We ran r2SCAN with half a core hole on an O atom (neighbours Zn at 2.00 Å (which has 5 O), Zn at 2.02 Å (5 O), Zn at 2.05 Å (4 O), In at 2.18 Å (5 O)) in amorphous InGaZnO4 generated with a cooling rate of 3 K/ps (sample 5, generated by quenching, no defect introduced, smeared by 1 eV, energy axis anchored to the peak position measured for ZnO) (remark: such values missed their lab check; a learned potential made the glass) and found that its X-ray absorption onset E_onset at the O K edge (0.25 Mb criterion) is 531.47 eV, its normalized first moment of the O K-edge XAS spectrum over 528–548 eV is 538.75 eV, its photon energy of the 1st of 3 absorption maxima at the oxygen K edge is 533.8 eV, its E_peak (O K-edge XAS, 2nd of 3 peaks) is 538.2 eV and its E_peak (O K-edge absorption, peak 3 of 3) is 547.0 eV.

We ran r2SCAN with half a core hole on an O atom (neighbours Ga at 1.87 Å (which has 5 O), Zn at 1.97 Å (4 O), In at 2.18 Å (6 O), In at 2.49 Å (6 O)) in a-InGaZnO (In:Ga:Zn = 2:1:3) (sample 6, generated by quenching, no defect introduced, smeared by 1 eV, energy axis anchored to the peak position measured for ZnO) (remark: such values missed their lab check; a learned potential made the glass) and found that its X-ray absorption onset E_onset at the O K edge (0.25 Mb criterion) is 531.42 eV, its normalized first moment of the O K-edge XAS spectrum over 528–548 eV is 539.31 eV, its photon energy of the 1st of 4 absorption maxima at the oxygen K edge is 534.6 eV, its E_peak (O K-edge XAS, 2nd of 4 peaks) is 537.4 eV, its E_peak (O K-edge absorption, peak 3 of 4) is 540.3 eV and its O K-edge XAS peak position (4th of 4 peaks) is 543.7 eV.

We ran LAK with a full core hole on r2SCAN geometries on an O atom (neighbours Ga at 1.89 Å (which has 5 O), Ga at 2.00 Å (5 O), In at 2.18 Å (7 O), In at 2.29 Å (6 O)) in In-Ga-O in the amorphous phase (In:Ga at. ratio 1:1) (sample 8, generated by quenching, no defect introduced, smeared by 1 eV, energy axis anchored to the peak position measured for ZnO) (remark: such values missed their lab check; a learned potential made the glass) and found that its X-ray absorption onset E_onset at the O K edge (0.25 Mb criterion) is 532.35 eV, its normalized first moment of the O K-edge XAS spectrum over 528–548 eV is 539.05 eV, its photon energy of the 1st of 3 absorption maxima at the oxygen K edge is 534.3 eV, its E_peak (O K-edge XAS, 2nd of 3 peaks) is 539.2 eV and its E_peak (O K-edge absorption, peak 3 of 3) is 543.6 eV.

When a random O atom in amorphous In-Ga oxide (In:Ga = 1:2) (defect-free) is calculated with r2SCAN with a full core hole (remark: such values missed their lab check; a learned potential made the glass), the mean of 64 site-resolved O K-edge NEXAFS onsets (threshold of 0.25 Mb, spectra broadened by 1 eV and calibrated to the experimental peak of ZnO) is 532.34 eV, the lowest O K-edge XAS onset energy among 64 sites (at a cross section of 0.25 Mb, broadened by 1 eV, aligned to the experimental ZnO peak) is 531.20 eV, the onset energy E_onset of the O K absorption edge at 0.25 Mb (largest of 64 site values, 1 eV broadening, calibrated against the measured ZnO peak) is 533.42 eV, the 1σ scatter of the O K-edge XAS onset over 64 sites is 0.46 eV, the O K-edge onset for O bonded to 3 Ga (σ = 0.25 Mb, 1 eV broadening, calibrated to expt. ZnO peak, avg. of 12 sites) is 532.95 eV and the mean O K-edge onset energy of the 16 sites coordinated by 2 In and 1 Ga (at a cross section of 0.25 Mb, 1 eV broadening, aligned to the experimental ZnO peak) is 531.92 eV.